Calculated properties

| Formula | Symmetry | Case | Functional | Remark | Result |
|---|---|---|---|---|---|
| Nb/Rh(111) (single adatom, B step, triangular microfacet) | - | - | PBEsol | the same calculation in r2SCAN+rVV10 missed its lab check on barriers; the adatom is metastable, as it's lower once it enters or rearranges the surface | hopping barrier on the upper terrace 0.388 eV; hopping barrier along the step's foot 0.434 eV; barrier for descending the step by a hop, from its upper edge 0.625 eV; Ehrlich-Schwoebel barrier by a hop (descent saddle less terrace saddle) 0.882 eV; barrier for descending the step by exchange, from its upper edge 0.028 eV; Ehrlich-Schwoebel barrier by exchange (descent saddle less terrace saddle) 0.285 eV |
| HfZrO4 | Pc | Sc on Hf's site, net spin 2 μB at charge +1 and 1 μB at charge 0 | HISS | the same atoms are lower as another defect; the host also self-traps holes; such barriers missed their lab check, and real ones can be far lower | classical capture barrier from the configuration-coordinate curves (hole capture at charge 0) 0.02 eV; Marcus capture barrier (hole capture at charge 0) 0.02 eV |
| TiN(001)/m-ZrO<sub>2</sub>(010)/TiN(001) stack | - | Ti atom (bonded to 5 N at 2.05 to 2.16 Å; 2.1 Å from the defect's centre; in the electrode's outer plane) at an O vacancy (2.0 Å into the monoclinic ZrO2(010) from the electrode's outer plane) in a stack | r2SCAN ΔSCF | atoms' shifts narrowly missed their lab check; one small model of the interface; the stack has a lower, rebuilt form; the stack's own moments are left out | core-level Ti 2p3/2 binding energy (from the Fermi level, calibrated to one measured line) 454.82 eV; core-level Ti 2p binding-energy shift (relative to the mean line inside the electrode without the defect) -0.30 eV |
| H/Si(100)-(2×1) with one H at each end of every dimer | - | reaction Si-H* + Ta(NtBu)(NEt2)3 → Si-Ta(NtBu)(NEt2)2* + HNEt2 (ligand exchange on a hydrogen-ended surface), in-plane supercell area of 1.18 nm² | r2SCAN+rVV10 | not checked against measurements | adsorption energy before reaction (negative if bound) -0.94 eV; reaction energy (from the separated reactants to the separated products) -0.02 eV; reaction energy (from the separated reactants to the separated products, at the best site found) -0.39 eV; reaction energy (from the separated reactants to the adsorbed products, before desorption) -0.49 eV; desorption energy of the gaseous product 0.48 eV |
| decomposition of Al(CH<sub>3</sub>)<sub>2</sub>Cl* to Al(CH<sub>3</sub>)<sub>2</sub>* + Cl* over Al/Co-terminated CoAl(110) in the presence of coadsorbed CO (6.6 nm⁻²) | - | in-plane cell area 0.91 nm² | rev-vdW-DF2 | this method missed its lab check on clean surfaces' barriers; any barrier to entering the layer is left out | energy of the transition state relative to the gas-phase reactant -0.39 eV |
| monoclinic HfO<sub>2</sub> | P2<sub>1</sub>/c, no. 14 | C<sub>O</sub>-Ba<sub>Hf</sub> pair, charge +1, spin 1/2, on the O site with 3 Hf at a mean 2.08 Å, about C1 symmetry, nucleus: O with 1 C at 1.40 Å and 3 Hf at 2.23 to 2.40 Å, 1.4 Å from the atom with the most spin | HSE06 | this charge is never the stable one | isotropic ¹⁷O hyperfine coupling a -17.9 MHz; axial ¹⁷O hyperfine coupling b (A∥ = a + 2b) -17.9 MHz; quadrupole coupling eQVzz/h of ¹⁷O -6.73 MHz; field-gradient asymmetry η 0.38; net spin on the atom (in its Voronoi cell) 0.101 electrons; net s spin on the atom (in its PAW sphere) 0.002 electrons |
| β-ZrF<sub>4</sub>(100) with one ZrF<sub>4</sub> adunit | - | reaction Zr(OH)4* → Zr(OH)4(g) at the added Zr atom (originally bonded to 6 F), surface area of 1.54 nm² per cell | rev-vdW-DF2//r2SCAN+rVV10 | not checked against measurements | desorption energy of the etch product 2.51 eV |
| tetragonal HfSiO<sub>4</sub> | I4<sub>1</sub>/amd, no. 141 | P<sub>Si</sub>-F<sub>O</sub> pair, minimum-energy configuration at every charge state | HSE06 | the pair may not be bound; not checked against measurements | transition level above valence band (+2/0) 3.85 eV; pressure coefficient of the transition level's height above the valence band (+2/0) 2 meV/GPa; pressure coefficient of the transition level's depth below the conduction band (+2/0) 22 meV/GPa |
| the reaction Pt(acac)2* → Pt(CH3C(O)CHC(CH2)O)(acac)* + H* on Pt(111) | - | acac: acetylacetonate | r2SCAN+rVV10//rev-vdW-DF2 | this method puts whole depositions too far uphill | reaction energy (each species adsorbed separately) -0.57 eV |
| amorphous In-Ga oxide (In:Ga = 2:1) | - | O atom (bonded to 2 In and 1 Ga; to 3 In and 1 Ga without the defect; 2.14 Å from the defect) at an O vacancy (charge +2; the missing O was bonded to 2 In and 1 Ga; nearest metals Ga at 2.1 Å, In at 2.3 Å, In at 2.4 Å, In at 3.4 Å and In at 3.6 Å) | LAK on r2SCAN geometries | such values missed their lab check; a learned potential made the glass | quadrupole coupling C_Q of ¹⁷O 3.55 MHz |
| the gas-phase dissociation SeCl(NiPr2)⁺ → Se(NiPr2)⁺ + Cl | - | - | ωB97M-V//ωB97X-D3(BJ) | not checked against measurements; the ion is at best metastable | dissociation energy at 0 K 2.03 eV |
| chlorinated α-Al<sub>2</sub>O<sub>3</sub>(0001) surface: 5.1 terminal Cl per nm², 5.1 bridging OH per nm² | - | reaction O-H* + Si2Cl6 → O-Si(SiCl3)Cl2* + HCl (first ligand exchange; SiCl3 = trichlorosilyl), in-plane supercell area of 1.37 nm² | r2SCAN+rVV10 | - | highest occupied level of the slab (before the step, relative to vacuum) -8.77 eV; lowest unoccupied level of the slab (before the step, relative to vacuum) -2.81 eV; highest occupied level of the slab (after the step, with any gaseous product gone, relative to vacuum) -7.89 eV; lowest unoccupied level of the slab (after the step, with any gaseous product gone, relative to vacuum) -3.53 eV |
| Si<sub>2</sub>Cl<sub>6</sub>(ads) → 2 SiCl<sub>3</sub>(ads) on NbSi<sub>2</sub>(10-12) (Si-terminated) with a preadsorbed Br coverage of 5.2 nm⁻² | - | in-plane cell area 1.53 nm² | harmonic transition-state theory on r2SCAN+rVV10//rev-vdW-DF2 | the same calculation in rev-vdW-DF2 missed its lab check on clean surfaces' barriers; the barrier may be too low, as DFT didn't follow the whole path; may be too fast, as any rise to the separated fragments isn't counted | log10 of the reaction probability per collision from the gas (300 °C, if the layer doesn't block it) -13.7 |
| Pt substituted for one N atom in the top plane of the N-terminated ε-TaN(10-11) surface | - | platinum relaxes away from the ideal site | r2SCAN+rVV10 on rescaled rev-vdW-DF2 geometries | the same calculation in rev-vdW-DF2 missed its lab check on pure metals | substitution energy (Pt taken from solid Pt, N returned to gaseous NH3 minus 3/2 H2) 1.23 eV; segregation energy (from the like site 4.8 Å deep, negative if this site is favored) -5.91 eV |
| α-cristobalite SiO<sub>2</sub>(101) surface with 4.9 single silanol groups per nm² | - | loss peak (mostly the O-H stretch of OH bonded to Ru and Si) in the infrared difference spectrum (after less before, reacting groups only, field normal to the surface, 20 cm-1 line width) of the step O-Ru(C5H5)* + H2O + H2O → O-Ru(OH)* + CpH + H2O (earlier: RuCp2 binds at O-H and loses Cp as CpH), in-plane cell area of 1.6 nm² | r2SCAN+rVV10 | not checked against measurements; the product may have lower forms | infrared intensity lost (per cell, as that of one line of the same height) 7.8 km/mol |
| amorphous indium gallium zinc oxide with an atomic ratio of In:Ga:Zn = 1:1:2 | - | In atom (with a share of the trapped electrons; neighbours O at 2.10, 2.20 and 2.21 Å; nearest metal In at 2.86 Å; 1.7 Å from the defect) at an O vacancy with one H 3.1 Å away (charge -1; as H on metal; the missing O was bonded to 1 In, 1 Ga and 2 Zn; the metals nearest to the vacant site are In at 1.7 Å, In at 2.1 Å, Zn at 2.2 Å, Ga at 2.7 Å and Zn at 3.2 Å) | r2SCAN | such values missed their lab check, which had only other elements; a learned potential made the glass; metals trap two of the electrons, and in HSE06 such forms are almost never as stable as charge +1; includes a lasting rearrangement of the glass | quadrupole coupling C_Q of ¹¹⁵In -255 MHz; field-gradient asymmetry η 0.41 |
| B–O scission by aqueous F⁻ in borosilicate glass modeled as the B(OH)<sub>2</sub>–OSi(OH)<sub>3</sub> cluster | - | 1 further explicit water, etchant at 1 M, a competing associative pathway, the lowest found being a different one | DLPNO-CCSD(T)/CBS//B3LYP-D4 plus ωB97M-V/SMD solvation | this method missed its lab check; with so few waters the barrier may be far off | Gibbs energy barrier at 25 °C (largest rise from the reactants or any minimum reached first) 96.2 kJ/mol |
| amorphous indium gallium zinc oxide with an atomic ratio of In:Ga:Zn = 1:1:4 | - | O atom (bonded to 1 In and 3 Zn; 3.74 Å from the defect) at interstitial H (charge -1; as a hydroxyl; nearest metals Zn at 2.3 Å, Zn at 2.5 Å, Zn at 2.5 Å, Zn at 2.6 Å and Zn at 2.9 Å) | r2SCAN | such values missed their lab check; a learned potential made the glass; metals trap two of the electrons, and in HSE06 such forms are almost never as stable as charge +1; includes a lasting rearrangement of the glass | quadrupole coupling C_Q of ¹⁷O -1.90 MHz; field-gradient asymmetry η 0.52 |
| SiH4 adsorbed on Si-terminated NiSi2(111) precovered with 5.2 CH2CHCH2 per nm² | - | 1.15 nm² cell | RPBE//rev-vdW-DF2 | the same calculation in rev-vdW-DF2 missed its lab check on clean surfaces; the surface itself rearranges; the layer has a lower arrangement that the search missed; the search may have missed a lower arrangement of the layer | adsorption energy (negative if bound) 0.11 eV; change in adsorption energy from the clean surface (positive if weaker) 0.02 eV |
| an extra Y atom in hydrogenated amorphous silicon, with 10% H | - | charge +2, mean over cells' lowest sites | r2SCAN | this method missed its lab check; a learned potential made the glass; charge or spin leaves the guest in some cells | distance from Y to its nearest atom 2.62 Å |
| the reaction AlCl3* → AlCl2* + Cl* on Al/Ni-terminated NiAl(110) precovered with 3.7 (Cp) per nm² | - | 1.64 nm² cell | harmonic transition-state theory on r2SCAN+rVV10//rev-vdW-DF2 | the same calculation in rev-vdW-DF2 missed its lab check on clean surfaces' barriers; the saddle has no imaginary mode on a rigid slab; any barrier to entering the layer is left out; may be too fast, as any rise to the separated fragments isn't counted | log10 of the reaction probability per collision from the gas (300 °C, if the layer doesn't block it) -3.1 |
| amorphous GeO<sub>2</sub> with one added Co atom | - | q = +1, midgap Fermi level, mean over the most stable site in each supercell | HSE06 on r2SCAN geometries | not checked against measurements; a learned potential made the glass | solution energy (against a free Co atom) -3.54 eV |
| the reaction Ti(CH3)Cl3* → TiCl3* + CH3* on Si-terminated C54-TiSi2(111) precovered with 10.3 Cl per nm² | - | 1.36 nm² cell | rev-vdW-DF2 | the layer has a lower arrangement that the search missed; the surface itself rearranges; counts from the reactant's rearranged layer; may include a further rebuilding of the surface | Ti-C distance in the transition state (breaking bond) 3.07 Å; magnitude of the transition state's imaginary frequency (rigid slab) 66 cm-1; net Bader charge on the adsorbate in the transition state -0.50 e; zero-point correction to the forward barrier 0.05 eV |
| pristine (001) facet of anatase TiO<sub>2</sub> | - | etch step *TiCl + HCl(g) → *TiCl-Cl + H (on 1 O) (HCl splitting its H-Cl bond; once the site has reacted with 1 HCl), surface area of 1.28 nm² per cell | RPBE//r2SCAN+rVV10 | not checked against measurements; other bonds change too; the product isn't quite the equation's; the surface is metastable, as it has a lower form | reaction energy (from the separated reactants to the product) -0.07 eV |
| Cu replacing Ni at the coincidence interface joining the Si-terminated (111) face of NiSi<sub>2</sub> to the Ti-terminated (111) face of TiN | - | 0.88 nm² of interface per solute atom, surface cell ratio 7:12, relative rotation 10.9°, residual TiN strain -2.8% / -2.8% | RPBE | the same calculation in r2SCAN missed its lab check; an idealized interface, with no sites tried inside the TiN; the conductor would break within itself first | Rice-Wang change in the work of separation per solute atom (negative if embrittling) (solute on the TiN fracture surface) 0.94 eV |
| diamond-cubic Ge | Fd-3m | Bi on Ge's site next to a vacancy of Ge, at the measured lattice, charge -2, spin 1/2, about Cs symmetry, nucleus: Ge with 4 Ge at 2.45 to 2.46 Å, 4.26 Å from the atom with the most spin, mean of 2 alike | PBEsol on HSE06 geometries | probably depends on the cell's size; sensitive to the k-mesh | net spin on the atom (in its Voronoi cell) 0.016 electrons |
| zinc blende Al0.67Sc0.33N with Zn on 2.08% of the cation sites and Ti on 2.08% of the cation sites | - | stress-free, one quasi-random Al30Sc16TiZnN48 cell | r2SCAN+rVV10 | - | effective coordination number of Ti 4.0; mean bond length of Ti 1.929 Å; effective coordination number of N 3.8; mean bond length of N 1.952 Å |
| hexagonal Ru | P6<sub>3</sub>/mmc, no. 194 | decohesion at a (0001) layer of silver atoms substituting for ruthenium, Ag areal density 3.95 nm⁻², i.e. 1 per 4 in-plane primitive cells, uncharged cell, interlayer spacing 2.13 Å at the cut | r2SCAN+rVV10 on r2SCAN geometries | not checked against measurements | relaxed work of separation (both faces together) 5.41 J/m² |
| beta-Si<sub>3</sub>N<sub>4</sub> | - | point defect Rh<sub>Si</sub>, charge -1, spin 1, about C1 symmetry, nucleus: Si with 4 N at 1.66 to 1.76 Å, 2.91 Å from the atom with the most spin | HSE06 | the isotropic part lacks core polarization | principal ²⁹Si hyperfine value (smallest in size) -2.75 MHz; principal ²⁹Si hyperfine value (middle in size) -3.88 MHz; principal ²⁹Si hyperfine value (largest in size) -4.67 MHz |
| 2H-MoS<sub>2</sub> | - | point defect Cl<sub>S</sub>, M<sub>tot</sub> = 0 μ_B at q = +1, M<sub>tot</sub> = 1 μ_B at q = 0 | r2SCAN | from an extrapolated curve; such barriers missed their lab check, and real ones can be far lower | classical capture barrier from the configuration-coordinate curves (hole capture at charge 0) 0.15 eV |
| InGaZnO4 | P2/m | interstitial O next to interstitial O, with its cations ordered, net spin 1 μB at charge +1 and 0 μB at charge 0 | HSE06 | one charge is never the lowest (negative U); the pair isn't bound at some charges; one vibration describes it poorly; from an extrapolated curve; such barriers missed their lab check, and real ones can be far lower | Marcus capture barrier (electron capture at charge +1) 0.12 eV; classical capture barrier from the configuration-coordinate curves (hole capture at charge 0) 0.05 eV; Marcus capture barrier (hole capture at charge 0) 0.09 eV |
| aqueous cleavage of the Ge-Si bond of Ge(OH)-Si at a corner of a ten-atom cage cut from silicon and capped with H, as on a (111) face, with Si elsewhere (a cluster model of SiGe) by HF2⁻ | - | 3 additional explicit water molecules, 1 M etchant, direct pathway without adduct formation | ωB97M-V/SMD//B3LYP-D4 | this method missed its lab check | Gibbs energy of the reactant complex relative to the separated reactants (25 °C) 20.6 kJ/mol; Gibbs energy of the transition state relative to the separated reactants (Ge-F forms, Ge-Si breaks and 2 H transfers, 25 °C) 145.1 kJ/mol; Gibbs energy of the product complex relative to the separated reactants (25 °C) 17.7 kJ/mol |